DFT results

crystal & symmetry & method & computed smallest direct gap [eV] \\
\hline
CSe$_{2}$ (carbon diselenide) & #20 & HSE06 & 1.622 \\
AlSe (aluminum monoselenide) & #166 & r2SCANh & 3.040 \\
SrLa$_{2}$PbO$_{6}$ & #148 & HSE06 & 4.447 \\
ordered In$_{0.5}$Al$_{0.5}$Sb & #160 & HSE06 & 1.032 \\